First-principles data

At the PBEsol level, Co3Cu5 in R-3m shows a lattice parameter a of 2.475 Å and a c lattice constant of 49.67 Å. At the r2SCAN level, MoPd6Zn in P4/mmm shows a lattice parameter a of 3.891 Å, a c lattice constant of 7.789 Å, a volumetric mass density of 11.26 g cm⁻³, a mean nearest-neighbour distance of 2.732 Å and an average distance between Pd and its 12 nearest neighbours of 2.752 Å. According to r2SCAN, a Na_{W} center (site 2 of 2) in monoclinic WO3 in P2_1/c (1-in-8 replacement) has a lattice parameter a of 7.628 Å, a lattice parameter b of 7.539 Å, a c lattice constant of 10.61 Å, a ⟨d⟩ from the doped site to its 6 NNs of 2.261 Å and a change in average atomic volume of 3.089 %. At the r2SCAN level, a Hg_{Al} center (site 4 of 4) in Ga2Al4P3As3 in P3m1 (1-in-16 replacement) shows a lattice parameter a of 3.933 Å, a c lattice constant of 19.53 Å, a ⟨d⟩ from the doped site to its 4 NNs of 2.531 Å and a change in average atomic volume of 0.781 %. According to PBEsol, a Hg_{Zn} center (next to 1 Pd and 9 Zn) in LaPdZn11 in P-1 (1-in-22 replacement) has a lattice parameter a of 5.070 Å, a lattice parameter b of 6.839 Å, a c lattice constant of 6.848 Å, a ⟨d⟩ from the doped site to its 10 NNs of 2.818 Å and a change in average atomic volume of 1.921 %. According to r2SCAN, K substituting for Sr in scheelite-type SrMoO4 in I41/a (1 in 8) has a lattice parameter a of 5.431 Å, a c lattice constant of 12.02 Å, a ⟨d⟩ from the doped site to its 8 NNs of 2.702 Å and a change in average atomic volume of 1.036 %. According to PBEsol, MnFe6Ga in P-6m2 (remark: doubtful) has a lattice parameter a of 4.991 Å and a c lattice constant of 4.005 Å. According to r2SCAN, an In_{Al} center (site 2 of 4) in Al4HfZr2C6 in R3m (1-in-16 replacement) has a lattice parameter a of 3.339 Å, a c lattice constant of 49.42 Å, a ⟨d⟩ from the doped site to its 4 NNs of 2.219 Å and a change in average atomic volume of 1.198 %. According to r2SCAN, a Sn_{In} center (site 1 of 4) in In4GaAlSb6 in C2 (12.5% Sn doping) (remark: doubtful: the cells may differ in a second way, such as a distortion that only some of them made, so their differences needn't come from the stated change) has a lattice parameter a of 8.109 Å, a lattice parameter b of 24.25 Å, a c lattice constant of 3.252 Å, a ⟨d⟩ from the doped site to its 6 NNs of 3.098 Å and a change in average atomic volume of 1.331 %. According to r2SCAN, an In_{Hg} center (site 1 of 3) in Cd2Hg5Te7 in I-4m2 (1-in-10 replacement) has a lattice parameter a of 4.673 Å, a c lattice constant of 46.01 Å, a ⟨d⟩ from the doped site to its 4 NNs of 2.866 Å and a change in average atomic volume of 1.201 %. At the HSE06 level, Cu substituting for Ge in thortveitite-type In2Ge2O7 in C2/m (1 in 6) shows a lattice parameter a of 6.519 Å, a lattice parameter b of 8.952 Å, a c lattice constant of 4.990 Å, a ⟨d⟩ from the doped site to its 4 NNs of 1.849 Å and a change in average atomic volume of 0.283 %. At the r2SCAN level, AuAlTe2 in I-42d shows a lattice parameter a of 6.259 Å, a c lattice constant of 12.24 Å, a volumetric mass density of 6.639 g cm⁻³, a mean nearest-neighbour distance of 2.667 Å and an average distance between Al and its 4 nearest neighbours of 2.643 Å. According to r2SCAN, Mn substituting for Sc in ScCoNiGa in F-43m (1 in 8) has a lattice parameter a of 5.962 Å, a ⟨d⟩ from the doped site to its 8 NNs of 2.489 Å and a change in average atomic volume of -1.622 %. At the r2SCAN level, Pt5AgZn6 in Cmmm shows a lattice parameter a of 4.030 Å, a lattice parameter b of 12.09 Å and a c lattice constant of 7.065 Å. At the r2SCAN level, Y2PtCu4Ga3 in P-4m2 shows a lattice parameter a of 4.010 Å and a c lattice constant of 10.46 Å. According to r2SCAN, YScSe2 in P-3m1 has a lattice parameter a of 3.877 Å and a c lattice constant of 6.909 Å. At the r2SCAN level, ordered Mg0.5Zn0.5Se in I-42d shows a lattice parameter a of 5.816 Å and a c lattice constant of 11.55 Å. At the PBEsol level, Li substituting for Zn in MgZnO2 in I-42d (under +0.75% of biaxial strain in the (001) plane, 12.5% Li) shows a lattice parameter a of 4.576 Å, a c lattice constant of 9.026 Å, a ⟨d⟩ from the doped site to its 4 NNs of 1.991 Å and a change in average atomic volume of -0.496 %. At the r2SCAN level, an I_{Br} center in InSb2O4Br in P4/mmm (1-in-4 replacement) shows a lattice parameter a of 3.743 Å, a c lattice constant of 9.215 Å, a ⟨d⟩ from the doped site to its 20 NNs of 3.633 Å and a change in average atomic volume of 1.864 %. According to r2SCAN, YPtAg in Cmcm has a lattice parameter a of 4.534 Å, a lattice parameter b of 9.627 Å, a c lattice constant of 5.608 Å, a volumetric mass density of 10.63 g cm⁻³, a mean nearest-neighbour distance of 2.864 Å and a closest atom–atom distance of 2.804 Å. At the r2SCAN level, a Se_{Sb} center in chalcopyrite ZnSiSb2 (1-in-32 replacement) shows a lattice parameter a of 6.053 Å, a c lattice constant of 11.96 Å, a ⟨d⟩ from the doped site to its 4 NNs of 2.561 Å and a change in average atomic volume of -0.255 %. According to r2SCAN, IrRh3 in I4/mmm has a lattice parameter a of 3.809 Å and a c lattice constant of 7.624 Å. According to PBEsol, a Tc_{Re} center in K4Re2OCl10 in Fmmm (1-in-4 replacement) (remark: not the ground state) has a lattice parameter a of 9.882 Å, a lattice parameter b of 9.900 Å, a c lattice constant of 17.64 Å, an average nearest-neighbor distance at the doped site of 1.852 Å and a change in average atomic volume of 0.003 %. At the r2SCAN level, Na substituting for Zr in ZrPtPd2 in P4/mmm (1 in 8) shows a lattice parameter a of 3.987 Å, a c lattice constant of 4.028 Å, a ⟨d⟩ from the doped site to its 12 NNs of 2.856 Å and a change in average atomic volume of -0.371 %.